Simulation summary

1. GeSi5C6 (space group P31m): PET-OMat-S (machine-learned potential) lowest zone-center optical phonon frequency (negative if imaginary) 225.7 cm^-1
2. BaCaHf2O6 (space group Fm-3m): LAK (remark: doubtful: it includes the strain energy of another functional's geometry) enthalpy of formation -3.66 eV atom⁻¹
3. Mg2CdPAs (space group P3m1), on the lattice of Mg2ZnPAs: GGA-PBE average nearest-neighbour interatomic distance 2.619 Å, mean distance between the cadmium site and the 4 closest atoms 2.633 Å
4. Pt6ZnSn (space group P4/mmm): GGA-PBEsol (remark: doubtful: it includes the strain energy of another functional's geometry) enthalpy of formation -0.35 eV atom⁻¹
5. Y2F3Cl3 (space group P-6m2): r²SCAN+rVV10 V/N 16.9 A^3/atom
6. Ti8CN3 (space group C222): GFN1-xTB (tight binding) V/N 12.4 A^3/atom
7. TiTaW2Co12 (space group Amm2), -1.5% biaxial strain in the (001) plane: GGA-PBEsol (remark: doubtful) energy relative to the unstrained structure 9.620 meV per atom
8. BaPbSn2O6 (space group P4/mmm): SevenNet-0 (machine-learned potential) (remark: without LO-TO splitting) maximum zone-center phonon frequency (no LO-TO splitting) 674 cm^-1
9. GaAlAs2 (space group P-3m1): GFN1-xTB (tight binding) (remark: doubtful: it relaxed to a cell whose proportions differ from the given one's by over 8%; without LO-TO splitting) maximum zone-center phonon frequency (no LO-TO splitting) 233 cm^-1
10. Zr3Si3N8 (space group R3): PET-OMat-S (machine-learned potential) bulk modulus 149 GPa
11. pentlandite Co9S8, uniaxial strain ∥ [001]: -2%: r²SCAN mean density of states in a window of roughly ±0.4 eV centred on EF 0.406 states/eV per atom, energy relative to the unstrained structure 3.800 meV per atom, longitudinal stress in uniaxial tension (+) or compression (−) -4.471 GPa
12. BaSrPb2O6 (space group P4/mmm): GGA-PBEsol (remark: doubtful) mean density of states in a window of roughly ±0.2 eV centred on EF 0.145 states/eV per atom
13. AlBAs2 (space group C2/m): PET-OMAD-S (machine-learned potential) (remark: doubtful: it includes the strain energy of another functional's geometry) enthalpy of formation 0.02 eV atom⁻¹
14. SrPbTi2O6 (space group Pmm2), with the lattice vectors of BaPbTi2O6: PBEsol0 calculated minimum direct energy gap 4.250 eV
15. SnSi4C5 (space group I-4m2), (100)-plane biaxial strain: +3%: GGA-PBEsol calculated energy band gap 0.74 eV
16. PtPd2NiSi4 (space group Pm), (001)-plane biaxial strain: -2%: GGA-PBE calculated energy band gap 0.00 eV
17. TiSi (space group Cmmm), +0.75% biaxial strain in the (001) plane: GGA-PBE V/N 14.7 A^3/atom
18. Mg2Zn3O5 (space group R3m), -1.6% biaxial strain in the (0001) plane: rigid-ion Morse (force field) energy relative to the unstrained structure 4.589 meV per atom, ⟨σ∥⟩ (tension positive) -3.949 GPa
19. Mg2CdPI2Cl (space group P4/mmm): GGA-PBE V/N 27.0 A^3/atom
20. Rb2CdHfSe4 (space group P-6m2): rev-vdW-DF2 V/N 34.5 A^3/atom
21. Pb2SnSSe2 (space group Immm), uniaxial strain ∥ [100]: +0.75%: GGA-PBE energy relative to the unstrained structure 0.294 meV per atom, longitudinal stress in uniaxial tension (+) or compression (−) 0.433 GPa
22. As2Se3, 2D slab, uniaxial strain εxx = -1.6%, x ∥ shortest lattice vector: GGA-PBEsol in-plane strain perpendicular to the loading direction 0.397 %
23. Tb2Cr6Fe6Ni5 (space group R-3m): GGA-PBE enthalpy of formation 0.07 eV atom⁻¹
24. LaVO2S (space group P4/mmm): SevenNet-l3i5 (machine-learned potential) lowest zone-center optical phonon frequency (negative if imaginary) -163.1 cm^-1
25. BiSbSe3, 2D slab: PBE+D3(BJ) (remark: doubtful) ionization energy 5.61 eV
26. Hg2Mg2S3Se (space group P3m1): PET-OMat-S (machine-learned potential) (remark: without LO-TO splitting) maximum zone-center phonon frequency (no LO-TO splitting) 353 cm^-1
27. GaAlO3 (space group R-3), (0001)-plane biaxial strain: +0.8%: GGA-PBE cell parameter a 4.968 Å, unit-cell parameter c 13.34 Å, theoretical density 5.056 g/cm³, average nearest-neighbour interatomic distance 1.908 Å, minimum first-shell distance around Ga 1.942 Å, longest Ga–neighbour distance in the first coordination sphere 2.136 Å
28. SrTiO3 (space group P4mm), at 5 GPa: GGA-PBEsol calculated energy band gap 1.86 eV; vs experimental value: SrTiO3 (perovskite) at ambient pressure: band gap = 3.2 eV (indirect, approximate)
29. WMo2N3 (space group C2/m): rev-vdW-DF2 (remark: doubtful: it includes the strain energy of another functional's geometry) enthalpy of formation -0.57 eV atom⁻¹
30. LaLuAl2O6 (space group I-42m), (001)-plane biaxial strain: +3%: r²SCAN average electron effective mass 0.75 m0
31. MnFeNi2 (space group I-4m2), (001)-plane biaxial strain: +1.2%: GGA-PBE (remark: not the ground state) mean density of states in a window of roughly ±0.2 eV centred on EF 0.934 states/eV per atom, mean magnitude of the group velocity on the Fermi surface 2.341 10⁵ m/s, spin polarization around the Fermi energy -14.17 %, largest atomic spin magnetic moment 2.979 μB
32. MnPt2CoB2 (space group Cm): revPBE magnetization M 0.71 μ_B/atom